## CsCl-type TiOs
PW91 results
mean density of states in a window of roughly ±0.2 eV centred on EF: 0.193 states/eV per atom
avg. Fermi velocity vF: 7.517 10⁵ m/s

## K2NiF4-type Sr₂MnO₄
PBEsol results
magnetic moment: 0.00 μ_B/atom

## ScGaN2 (P3m1), +2% biaxial strain in the (11-20) plane, other dimensions held
BLYP results
strain-induced change in total energy: 9.971 meV atom⁻¹
⟨σ∥⟩ (tension positive): 5.639 GPa

## ordered ZnS₀.₅Se₀.₅ (No. 160)
PBE results
ρ: 4.592 g/cm³
average nearest-neighbor distance ⟨dNN⟩: 2.390 Å
lattice parameter a: 3.953 Å
c: 19.39 Å
shortest Zn nearest-neighbor distance: 2.356 Å